Crystal, Space group, Method, Relative energy of the rock-salt form [meV per atom]
B3 AgBr, -, DFT-r2SCAN, -32
AgAt, F-43m, r2SCAN+rVV10, -27
zinc-blende InAs, F-43m, r2SCAN+rVV10, 196